According to r²SCAN, a Mg1 Nb2 Rh3(110) slab (P4/mmm, #123) (film 8.2 angstroms in thickness) has a nearest-neighbor distance averaged over all atoms of 2.640 Å, an extent of the slab's atomic coordinates along the surface normal of 6.875 Å and a min. internuclear distance of 2.571 Å.